Simulation summary

PBE0-D3(BJ) run on gaseous Sb(OtBu)3 finished: minimum Sb-O distance from the central atom to a ligand = 1.931 angstrom, longest Sb-O bond length, centre to ligand = 1.968 angstrom, intrinsic atomic orbital partial charge on the central antimony = 1.42 e, Bader charge of the central Sb atom = 1.90 e